First-principles data

Formula; Space group; System; Functional; Remark; Result
NbTeSeI2; C2/m, no. 12; 2D slab, 2 monolayers; HSEsol; -; calculated bandgap 1.60 eV
Mo2NbSe2Te4; P3m1, no. 156; iodine dopant on a tellurium site (site 3 of 4), 1/16 substitution; PET-OMat-S (machine-learned potential); doubtful: it includes the strain energy of another functional's geometry; energy of substitution 0.66 eV
PdAl2; Fm-3m; -; DFT (LDA); -; density of states N(E) averaged over approximately EF ± 0.4 eV 0.390 states/eV per atom
RuLa2Ca2; P2/m, no. 10; nickel dopant on a ruthenium site, 1/6 substitution; hybrid DFT (HSE06); doubtful: it includes the strain energy of another functional's geometry; energy of substitution 0.15 eV
Hf2MoN3; P-6m2; -; optB88-vdW; -; density of states N(E) averaged over approximately EF ± 0.4 eV 0.549 states/eV per atom
BaCrO4 (barium chromate(VI)); I4_1/amd, no. 141; (110) face, film thickness 8.3 Å; hybrid DFT (HSE06); -; ionization energy 7.85 eV
NbSc2LiO6; R3, no. 146; neutral scandium vacancy (site 2 of 2), 40-atom host supercell; DFT (r2SCAN); -; "calculated largest energy gap near the Fermi level 2.979 eV; calculated energy gap between occupied and unoccupied states 0.807 eV"
Pd8Mg; I4/mmm, no. 139; -; DFT (PBEsol); -; minimum optical phonon frequency ω_min at the Γ point (imaginary modes negative) 126.8 1/cm
Ge5Si; P2_1, no. 4; -; PET-OMAD-S (machine-learned potential); without LO-TO splitting; ω_max(Γ) 377 1/cm
PdK2S2; Cmc2_1, no. 36; -; DFT (LDA); doubtful: it includes the strain energy of another functional's geometry; formation energy -1.01 eV per atom
Fe2Ge3; P-4c2, no. 116; neutral iron vacancy (site 2 of 3), Ge-rich limit, 40-atom supercell; DFT (r2SCAN); -; E_form 1.64 eV
Sn4Rh; C2/m, no. 12; neutral rhodium antisite on the tin site, Rh-rich limit, 30-atom supercell; DFT (r2SCAN); doubtful: the cell, or its vacuum, may be too small for this result; E_form -0.49 eV